Computed values

## germanium adatom on free-standing monolayer hexagonal BN
r2SCAN+rVV10 results
remark: not checked against measurements
formation energy when neutral (from diamond-structure Ge): 3.39 eV

## ZnO (P63mc) with Sc on 1.39% of the Zn sites (5.9×10²⁰ cm⁻³), periodic array of neutral dopants, at the undoped r2SCAN lattice, no spin-orbit coupling
LAK on r2SCAN geometries results
remark: not checked against measurements
number of delocalised electrons contributed per dopant: 1

## the reaction ScCp2Cl* → ScCpCl* + (Cp)* on Al/Sc-terminated Al3Sc(111) precovered with 5.4 C2H5 per nm², 2.03 nm² cell
rev-vdW-DF2 results
remark: the layer rearranges into a higher form than its reference, and a lower one may exist; DFT didn't follow the whole path
Sc-C bond length in the transition state (breaking bond): 3.64 Å
magnitude of the TS imaginary frequency with the slab atoms held fixed: 57 cm⁻¹
net charge on the adsorbate at the saddle point (Bader partitioning): -0.12 e
zero-point vibrational energy correction to the forward reaction barrier: -0.10 eV

## amorphous In-Zn-O with In:Zn = 2:1, In atom (bonded to 6 O; to 5 O without the defect; 3.44 Å from the defect) at an O vacancy holding two H (charge 0; as two H on metals; the missing O was bonded to 1 In and 2 Zn; nearest metals Zn at 2.0 Å, In at 2.1 Å, Zn at 2.3 Å, In at 3.4 Å and In at 3.4 Å)
LAK on r2SCAN geometries results
remark: such values missed their lab check, which had only other elements; a learned potential made the glass
C_Q(¹¹⁵In): -258 MHz

## β-Ga2O3 in C2/m, Sr on Ga's site, charge +1, spin 1, on the Ga site with 6 O at a mean 2.00 Å, about Cs symmetry, nucleus: O with 2 Ga at 1.89 to 2.07 Å and 1 Sr at 2.39 Å, with the most spin, mean of 2 alike
HSE06 results
remark: a lower, rearranged state exists
l = 1 component of the spin population in the atom's PAW sphere: 0.517 electrons

## missing oxygen atom with 2 added fluorine atoms near the Al0.25Ga0.75N(0001)/Al2O3 interface, a-Al2O3/Al0.25Ga0.75N(0001) Ga-face, interface 1, 0.8 Å into the a-Al2O3
r2SCAN results
remark: one site in one model; a nearby site is lower; a lower state of another sort isn't counted; a lower structure may be missing; not checked against measurements
passivation energy referenced to molecular F2 (negative = exothermic, E_F at mid-gap of Al0.25Ga0.75N): -8.24 eV
passivation reaction energy (negative if exothermic) from 2 HF, releasing H2 (Fermi level at mid-gap of Al0.25Ga0.75N): -2.61 eV

## aqueous wet-etch step in which two HF together break the Si-N bond of the SiCN model Si(CH3)(NH2)2-NHSiH3, associative route in 1 M pre-associated etchant with 3 extra explicit solvent waters
ωB97M-V/C-PCM//B3LYP-D4 results
remark: this method missed its lab check; probably overstates the barrier, as another protonated group would leave first; ωB97M-V's Si-N barriers are far below those from measured etch rates
Gibbs free energy of activation ΔG‡ at 25 °C for the greatest climb from the reactants or any previously reached minimum: 39.6 kJ mol⁻¹
log10 of the reaction rate per bond in 1/s from the Eyring equation at 25 °C with the preassociated etchant complex at 1 M: 5.9

## elementary step CH3C* + O* → CH2C* + OH* on Rh(100)
r2SCAN+rVV10//rev-vdW-DF2 results
remark: not checked against measurements
ΔE of reaction with adsorbates at infinite separation: 0.09 eV